Ba$_{4}$Nb$_{4}$O$_{11}$ in P4/mmm, (112) surface plane; r2SCAN meta-GGA; γ$_{surf}$ 1.4 J/m²
Fe5Co6Al in Immm, (001) surface; r2SCAN meta-GGA; γ$_{surf}$ 2.6 J/m²
MnCu4In in P63mc, (10-10) surface; r2SCAN meta-GGA; γ$_{surf}$ 1.4 J/m²
Pr2MgSi2 in P4/mbm, (100) surface; r2SCAN meta-GGA; γ$_{surf}$ 1.3 J/m²
Gd$_{2}$Ni$_{7}$ in R$\bar{3}$m, (01$\bar{1}$2) surface plane; r2SCAN meta-GGA; γ$_{surf}$ 1.9 J/m²
Re$_{3}$Pd in P6$_{3}$/mmc, (0001) surface plane; r2SCAN meta-GGA; γ$_{surf}$ 2.8 J/m²
Zr$_{9}$O$_{2}$N$_{4}$ in P$\bar{3}$c1, (10$\bar{1}$3) surface plane; r2SCAN meta-GGA; γ$_{surf}$ 2.1 J/m²
magnesium chromate(VI) in C2/m, (110) surface plane, nonmagnetic calculation; r2SCAN meta-GGA; γ$_{surf}$ 0.3 J/m²
Sc$_{2}$Au$_{2}$Tl in P4/mbm, (211) surface plane; r2SCAN+rVV10; γ$_{surf}$ 1.4 J/m²
CuMg$_{2}$InSe$_{4}$ in I$\bar{4}$2m, (211) surface plane; r2SCAN meta-GGA; γ$_{surf}$ 0.6 J/m²
Zr$_{3}$NiGe$_{3}$ in C2/m, (10$\bar{1}$) surface plane, nonmagnetic calculation; r2SCAN meta-GGA; γ$_{surf}$ 1.9 J/m²
ThAl$_{12}$ in I4/mmm, (101) surface plane; r2SCAN meta-GGA; γ$_{surf}$ 1.0 J/m²
Y$_{3}$Al$_{5}$O$_{12}$ garnet, (110) surface plane; r2SCAN meta-GGA; γ$_{surf}$ 2.3 J/m²
V$_{2}$FeGe in P4$_{2}$/mmc, (101) surface plane; r2SCAN meta-GGA; γ$_{surf}$ 2.4 J/m²
Lu$_{11}$Y$_{12}$ZrO$_{26}$(O$_{2}$)$_{11}$ in P1, (001) surface plane; r2SCAN meta-GGA; γ$_{surf}$ 1.1 J/m²
MoAl$_{2}$ in P6$_{2}$22, (11$\bar{2}$0) surface plane; r2SCAN meta-GGA (remark: perhaps lowered by a distortion); γ$_{surf}$ 1.7 J/m²
PbSnTe2 in R-3m, (10-14) surface; r2SCAN meta-GGA; γ$_{surf}$ 0.2 J/m²
W$_{7}$Mo$_{5}$ in Cmmm, (041) surface plane; r2SCAN meta-GGA; γ$_{surf}$ 3.6 J/m²
Cs$_{5}$Bi$_{4}$ in C2/m, (201) surface plane; r2SCAN+rVV10; γ$_{surf}$ 0.3 J/m²
CuScS$_{2}$ in Pnma, (101) surface plane; r2SCAN meta-GGA; γ$_{surf}$ 0.6 J/m²
monoclinic tridymite (silicon(IV) oxide) in Cc, (001) surface plane; r2SCAN meta-GGA (remark: may be polar); γ$_{surf}$ 1.9 J/m²; vs experimental value: SiO2 (phase not stated): mean surface energy 0.2577 J/m² (powder, filler surface in air, sum of dispersion and polar components, gravimetric wetting measurement)
Cu$_{2}$ZrCl$_{6}$ in P1, (01$\bar{1}$) surface plane; r2SCAN+D4; γ$_{surf}$ 0.1 J/m²
HfTeO$_{5}$ in Cc, (31$\bar{1}$) surface plane; r2SCAN meta-GGA (remark: may be polar); γ$_{surf}$ 1.3 J/m²
CsDyZnO$_{3}$ in Cmcm, (170) surface plane; r2SCAN meta-GGA (remark: perhaps lowered by a distortion); γ$_{surf}$ 0.5 J/m²
YNb$_{2}$O$_{5}$N in P1, (113) surface plane; r2SCAN meta-GGA (remark: may be polar); γ$_{surf}$ 1.3 J/m²
CaCu$_{4}$Al$_{8}$ in I4/mmm, (101) surface plane; r2SCAN meta-GGA; γ$_{surf}$ 1.2 J/m²
Lu$_{2}$In in P6$_{3}$/mmc, (11$\bar{2}$4) surface plane; r2SCAN meta-GGA (remark: perhaps lowered by a distortion); γ$_{surf}$ 1.1 J/m²
NdCu₂Sn₂(201) in C2/m; r2SCAN+rVV10; γ$_{surf}$ 1.1 J/m²
ThTaN$_{3}$ in Pnma, (100) surface plane; r2SCAN+rVV10; γ$_{surf}$ 1.8 J/m²
Mo$_{3}$B$_{2}$ in P4/mbm, (111) surface plane; r2SCAN meta-GGA; γ$_{surf}$ 3.1 J/m²
wurtzite-kesterite AZTS, (10$\bar{2}$) surface plane; r2SCAN meta-GGA; γ$_{surf}$ 0.4 J/m²
Ho$_{3}$RhO$_{6}$ in R$\bar{3}$, (11$\bar{2}$0) surface plane; r2SCAN meta-GGA; γ$_{surf}$ 1.8 J/m²